Computed values

Formula  System  Functional  Remark  Highest stable charge state [e]  Lowest stable charge state [e]
4H-SiC  lithium on the carbon site, site 2a, first coordination shell 4 × Si, average site–Si distance 1.89 Å  r²SCAN with HSE06 band edges  a further charge may be stable  3  -1